Calculated properties

formula	space group	case	method	remark	EA [eV]	experiment
ordered GaTe₀.₂₅Se₀.₂₅S₀.₅	Cm, #8	free-standing 2D crystal, layer count 2	rev-vdW-DF2	doubtful	4.9	-
ordered CsCl₀.₅I₀.₅(112̄0)	R3̄m, #166	10.0 Å thick	DFT-LDA	-	1.7	-
Ga3AlAs4	Cm	(010) surface, 5.9 Å film	DFT-LDA	-	4.8	-
ordered Ga₀.₄Al₀.₆P₀.₆As₀.₄(100)	Imm2, #44	4.0 Å thick	PW91	-	3.7	-
LaY₃O₆(112̄0)	P3m1, #156	3.7 Å thick	DFT (r2SCAN)	-	1.3	-
GaAl₂As₃	-	(100)-oriented film, parent-cubic {110} orientation, with a thickness of about 8 Å	DFT (PBEsol)	-	4.1	-
ZrTiO4	Pmn21	(100) surface, 5.8 Å film	DFT (PBEsol)	-	3.4	-
2H-silicon carbide(101̄0)	-	16.1 Å thick hydrogen-passivated film	DFT (PBE)	-	2.4	-
NaScSi₂O₆(001)	C2/c, #15	10.3 Å thick	DFT (PBEsol)	-	3.3	-
B4 magnesium oxide(112̄0)	-	9.9 Å thick	rev-vdW-DF2	-	2.8	MgO (rocksalt, Fm-3m): electron affinity 0.85 eV (300 K)
ordered Ga₀.₅Al₀.₅N(112̄0)	R3m, #160	9.5 Å thick	rSCAN	-	3.6	-
α-sodium aluminate(112̄0)	-	7.2 Å thick	DFT (r2SCAN)	-	1.6	-
K2PtSi2	P-3m1	(11-20) surface, 5.7 Å film	SCAN	-	2.6	-
ordered Mg₀.₂₅Zn₀.₇₅O	-	(010)-oriented film, film thickness ca. 8 Å, Miller indices {110} referred to the underlying tetragonal lattice	DFT-LDA	-	6.1	-
GeSi₅(010)	Imm2, #44	17.4 Å thick hydrogen-passivated film	HSE06@PBE	-	3.5	-
CdI2-type magnesium iodide	-	free-standing 2D crystal, 1 layer thick	DFT-LDA	-	2.9	-